formula	symmetry	system	method	remark	result
infinite-layer CaCuO$_{2}$	-	uniaxial [100] strain of -1%	HSE06	-	lowest optical phonon at the zone centre (negative if imaginary) 157.5 cm⁻¹
intermetallic Ba$_{2}$CuZn	R3m, #160	-	LDA	-	lowest optical phonon at the zone centre (negative if imaginary) 50.01 cm⁻¹
hafnium titanium silicide (HfTiSi)	I4/mmm, #139	-	HSE06	-	lowest optical phonon at the zone centre (negative if imaginary) 107.7 cm⁻¹
intermetallic RuPb$_{2}$	I4/mcm, #140	at 4.5 gigapascals	HSE06	-	lowest optical phonon at the zone centre (negative if imaginary) 67.61 cm⁻¹
ordered Sn$_{0.375}$Si$_{0.125}$Ge$_{0.5}$	Cm, #8	at 1 gigapascals	r2SCAN	-	lowest optical phonon at the zone centre (negative if imaginary) 36.48 cm⁻¹
ordered MgHf$_{0.5}$Ti$_{0.5}$O$_{3}$	R3, #146	uniaxial [0001] strain of -0.75%	r2SCAN	-	lowest optical phonon at the zone centre (negative if imaginary) 194.0 cm⁻¹; mean electronic relative permittivity 4.341; long-wavelength refractive index (mean over directions) 2.083; birefringence (extraordinary less ordinary index) -0.056
Ga2Al2BAs5	R3m	+0.5% biaxial strain in the (10-10) plane	PET-OMat-S+D3(BJ) (machine-learned potential)	-	lowest optical phonon at the zone centre (negative if imaginary) 42.97 cm⁻¹
Ag$_{2}$PbS$_{2}$Te	Imm2, #44	-	PBEsol	-	lowest optical phonon at the zone centre (negative if imaginary) 28.50 cm⁻¹
Al$_{5}$As$_{4}$In$_{2}$P$_{3}$	R3m, #160	+0.5% biaxial strain parallel to (0001)	PBEsol	-	lowest optical phonon at the zone centre (negative if imaginary) 33.17 cm⁻¹
GaAl3N4	R3m	at 4 GPa	PBEsol	-	lowest optical phonon at the zone centre (negative if imaginary) 124.0 cm⁻¹; mean lattice thermal conductivity at 300 K 136.8 W/(m K); lattice thermal conductivity across the c axis at 300 K 172.8 W/(m K); mean lattice thermal conductivity at 300 K with a single isotope of each element 143.1 W/(m K)
ordered Zn$_{0.25}$Cd$_{0.75}$S$_{0.25}$Se$_{0.5}$Te$_{0.25}$	Cm, #8	uniaxial [010] strain of +2%	r2SCAN	-	lowest optical phonon at the zone centre (negative if imaginary) 33.65 cm⁻¹
HS$_{2}$Ta	R3m, #160	-	PET-OMAD-S+D3(BJ) (machine-learned potential)	-	lowest optical phonon at the zone centre (negative if imaginary) 268.2 cm⁻¹
InB4P3As2	I-4m2	-	GFN1-xTB (tight binding)	-	lowest optical phonon at the zone centre (negative if imaginary) 38.75 cm⁻¹
Si5GeSn4	I-4m2	at 4 GPa	PET-OMat-S (machine-learned potential)	-	lowest optical phonon at the zone centre (negative if imaginary) 54.89 cm⁻¹
FRb$_{3}$Te	Pm$\bar{3}$m, #221	+1% biaxial strain parallel to (001)	PET-OMAD-S (machine-learned potential)	-	lowest optical phonon at the zone centre (negative if imaginary) 41.54 cm⁻¹
intermetallic AlNb$_{2}$Mo$_{3}$	Cmmm, #65	-	MACE-MPA-0 (machine-learned potential)	-	lowest optical phonon at the zone centre (negative if imaginary) 84.37 cm⁻¹
intermetallic AlScZr$_{2}$	P4mm, #99	-	MACE-MPA-0 (machine-learned potential)	-	lowest optical phonon at the zone centre (negative if imaginary) 91.28 cm⁻¹
As$_{2}$La$_{3}$S	P$\bar{3}$m1, #164	-	PBEsol	-	lowest optical phonon at the zone centre (negative if imaginary) 81.41 cm⁻¹; resistivity from phonons at 300 K (in the basal plane) 24.54 μΩ cm; resistivity from phonons at 300 K (along c) 26.36 μΩ cm; electron-phonon coupling constant λ 0.238; electrons' mean free path at 300 K 10.09 nm
tantalum oxide (Ta$_{2}$O$_{5}$)	Pmmn, #59	constrained to the V$_{2}$O$_{5}$ lattice	rVV10	-	lowest optical phonon at the zone centre (negative if imaginary) 31.22 cm⁻¹
ordered Hf$_{0.25}$Zr$_{0.25}$Ti$_{0.5}$N	Pmmm, #47	-	PET-MAD-S 1.6 (machine-learned potential)	-	lowest optical phonon at the zone centre (negative if imaginary) 116.0 cm⁻¹
Zr2InN	R-3m	on the lattice of Ti2InN	MACE-MPA-0 (machine-learned potential)	-	lowest optical phonon at the zone centre (negative if imaginary) 114.5 cm⁻¹
intermetallic PtCd$_{5}$	Cmmm, #65	constrained to the PtAu$_{5}$ lattice	SevenNet-l3i5 (machine-learned potential)	-	lowest optical phonon at the zone centre (negative if imaginary) 83.82 cm⁻¹
WMo2Cr	F-43m	-0.75% biaxial strain in the (001) plane	LDA	-	lowest optical phonon at the zone centre (negative if imaginary) 186.7 cm⁻¹
iron silicide (FeSi$_{2}$)	P4$_{2}$/mnm, #136	constrained to the FeGe$_{2}$ lattice	HSE06	-	lowest optical phonon at the zone centre (negative if imaginary) 159.3 cm⁻¹
ClNaO$_{2}$	Cmcm, #63	-	PBEsol	doubtful: two programs disagree under PBEsol	lowest optical phonon at the zone centre (negative if imaginary) -74.70 cm⁻¹
Cu$_{6}$S$_{4}$Se$_{4}$SnW	Imm2, #44	+2.4% biaxial strain parallel to (010)	PBEsol	-	lowest optical phonon at the zone centre (negative if imaginary) 49.66 cm⁻¹
cesium potassium sodium antimonide (CsKNaSb)	P$\bar{3}$m1, #164	uniaxial [11$\bar{2}$0] strain of -3%	r2SCAN	-	lowest optical phonon at the zone centre (negative if imaginary) 35.08 cm⁻¹
Cu3Sn	P63/mmc	-	PET-OMAD-S (machine-learned potential)	-	lowest optical phonon at the zone centre (negative if imaginary) 57.71 cm⁻¹
ordered Sn$_{0.4}$Si$_{0.1}$Ge$_{0.5}$	R3m, #160	at 0.5 gigapascals	PBEsol	-	lowest optical phonon at the zone centre (negative if imaginary) 28.09 cm⁻¹
lutetium indium vanadium oxide (LuInV$_{2}$O$_{8}$)	I$\bar{4}$, #82	-	r2SCAN	-	lowest optical phonon at the zone centre (negative if imaginary) 122.6 cm⁻¹
CaGe$_{3}$S$_{4}$	Pm, #6	-	r2SCAN+rVV10	doubtful: this method may have relaxed the cell to another structure than the given one	lowest optical phonon at the zone centre (negative if imaginary) 49.48 cm⁻¹
palladium platinum bromide (PdPtBr$_{6}$)	R$\bar{3}$, #148	-	PBEsol	doubtful: a missing or small moment may come from starting with too little spin, or none	lowest optical phonon at the zone centre (negative if imaginary) 53.58 cm⁻¹